Formula & Space group & System & Method & Remark & Result & measured \\
\hline
BeIn2O4 & Pnma & (121) surface & DFT (r2SCAN) & - & surface formation energy 1.44 J m-2 & - \\
Al3Mg8Cu4SiSe16 & Cmm2 & - & r²SCANh & - & magnetization M 0.00 μ_B/atom & - \\
AlCr2(105) slab & I4/mmm & - & DFT (r2SCAN) & - & E_vac − EF 4.29 eV & - \\
OsRe2Zr3Si2B & Amm2 & - & DFT (r2SCAN) & - & formation energy per atom -0.79 eV per atom & - \\
RaO2 & I4/mmm & - & DFT (r2SCAN) & - & atomic volume 18.1 Å3/atom & - \\
ZnAgSc2 & Fm-3m & - & DFT (r2SCAN) & - & magnetization M 0.00 μ_B/atom & - \\
orthorhombic-I ZrO2 & Pbca & - & DFT (r2SCAN) & - & formation energy per atom -3.74 eV per atom & ZrO2 (phase not stated): formation enthalpy -1100.8 kJ/mol (298 K) \\
GaTi2Hf & Cmcm & - & DFT (r2SCAN) & - & shear modulus 44 GPa; Young's modulus (Y) 117 GPa & - \\
CuLi2O2 & Immm & - & r²SCAN+U & - & shear modulus 50 GPa; Young's modulus (Y) 129 GPa & - \\
PaCu3BaSe5 & C2/m & - & DFT (r2SCAN) & - & formation energy per atom -1.14 eV per atom & - \\
Re5WSc3 & Imma & - & DFT (r2SCAN) & - & formation energy per atom -0.31 eV per atom & - \\
TbPt2Sn & P63/mmc & interstitial H & DFT (r2SCAN) & 4f moments left out & E_bind (single H interstitial) 0.23 eV; ΔV_rel(H_i) 3.5 Å^3; difference in total cell magnetic moment (with minus without one interstitial H atom) 0.00 Bohr magnetons & - \\
Be12MgC5N2 & R-3m & Li-for-Be substitution & the study of a defect (r²SCAN+rVV10, against HSE06's band edges) & - & defect formation energy E_f (EF at midgap, most favorable chemical potentials) -0.10 eV & - \\
ordered RbMg0.5Zn0.5F3 & P4/mmm & - & DFT (r2SCAN) & - & bulk modulus B 80 GPa & - \\
Al2Co2Te5 & P63/mmc & - & r²SCAN+rVV10 & - & formation energy per atom -0.27 eV per atom & - \\
BiGd17O27 & P3 & - & DFT (r2SCAN) & - & calculated density 7.93 g/cm3; energy relative to competing phases 72 meV/atom; atomization energy per atom 6.79 eV per atom & - \\